First-principles data

PBEsol on HSE06 geometries predicts that Si_Hf in m-HfO2 (charge -1, spin 1/2, about C1 symmetry) has a net spin on all the Hf atoms of 0.07 electrons, a net spin on all the O atoms of 0.37 electrons and a net spin on all the Si atoms of 0.56 electrons.
DD-PBE0 on HSE06 geometries gives La_Hf in HfZrO4 (No. 7) (polar orthorhombic phase, Hf and Zr in alternate (001) planes, charge 0, spin 1/2, about C1 symmetry) (remark: a lower, rearranged state exists; the defect's images may have set the spin's place) a net spin on all the Hf atoms of -0.03 electrons, a net spin on all the La atoms of 0.01 electrons, a net spin on all the O atoms of 1.03 electrons and a net spin on all the Zr atoms of -0.01 electrons.
DD-PBE0 on HSE06 geometries gives V_Hf in HfSiO4 (No. 141) (charge +2, spin 1, about C2 symmetry) (remark: the state is in doubt) a net spin on all the Hf atoms of -0.02 electrons, a net spin on all the O atoms of 2.03 electrons and a net spin on all the Si atoms of -0.01 electrons.